Task: estimate the r2SCAN+rVV10 result for the (100) surface of RbLiO (Cmce).
Answer: semilocal ionisation energy 1.65 eV and semilocal electron affinity -1.53 eV

Q: What does r2SCAN+rVV10 give for the (110) surface of ScAlTeO6 (P42nm)?
A: The semilocal ionisation energy is 8.11 eV and the semilocal electron affinity is 4.94 eV.

Task: estimate the r2SCAN+rVV10 result for the (0001) surface of K4ZnAs2 (R-3m).
Answer: semilocal ionisation energy 2.60 eV and semilocal electron affinity 1.42 eV

Q: What does r2SCAN+rVV10 give for the (001) surface of In3P3Se4S8 (C2)?
A: The semilocal ionisation energy is 6.59 eV and the semilocal electron affinity is 4.31 eV.

Task: estimate the r2SCAN+rVV10 result for the (10-10) surface of RaZn3Se4 (P3121) (remark: about 0.4 eV more on a face of like energy).
Answer: semilocal ionisation energy 5.50 eV and semilocal electron affinity 3.86 eV

Task: estimate the r2SCAN+rVV10 result for the (110) surface of LiZn2InSeS3 (Pmn21).
Answer: semilocal ionisation energy 6.15 eV and semilocal electron affinity 3.74 eV

Q: What does r2SCAN+rVV10 give for the (001) surface of Rb2ScCuP2 (P-4m2)?
A: The semilocal ionisation energy is 1.38 eV and the semilocal electron affinity is -0.02 eV.

Q: What does r2SCAN+rVV10 give for the (001) surface of HgBeO2 (P-1)?
A: The semilocal ionisation energy is 6.60 eV and the semilocal electron affinity is 5.22 eV.

Q: What does DFT (r2SCAN) give for the (01-12) surface of Al2S3 (R-3c)?
A: The semilocal ionisation energy is 6.47 eV and the semilocal electron affinity is 3.59 eV.

Task: estimate the r2SCAN+rVV10 result for the (01-12) surface of TlIn3(BO3)4 (R-3c) (atoms: as cut).
Answer: semilocal ionisation energy 7.17 eV and semilocal electron affinity 4.43 eV

Q: What does r2SCAN+rVV10 give for the (001) surface of Be2V2O7 (P-1)?
A: The semilocal ionisation energy is 8.43 eV and the semilocal electron affinity is 6.68 eV.

Q: What does DFT (r2SCAN) give for the (21-34) surface of Sc3AlO6 (R-3)?
A: The semilocal ionisation energy is 6.29 eV and the semilocal electron affinity is 1.31 eV.